DFT results

* Cl in place of one Si atom 5.4 Å below the Si-terminated C49-TiSi2(021) surface, axes a < c < b: rev-vdW-DF2 (remark: this method missed its lab check on pure metals; the real surface would probably be partly covered by its own adatoms) substitution energy ΔE_sub (Cl source: HCl gas minus 0.5 H₂, Si sink: solid Si) 2.55 eV
* Mo/Si-terminated tetragonal MoSi₂(110) with one Mo atom at 0.1 Å depth replaced by N, N shifts off the site during geometry optimization: r²SCAN+rVV10 on rescaled rev-vdW-DF2 geometries (remark: the same calculation in rev-vdW-DF2 missed its lab check on pure metals; metastable, as the impurity lies over 1 eV lower away from the site) ΔE for host + NH₃(g) → host with N in place of one Mo + 3/2 H₂(g) + Mo(s) 2.44 eV, energy of the impurity at this site relative to the same kind of site 4.6 Å deep (negative means more stable here) -3.01 eV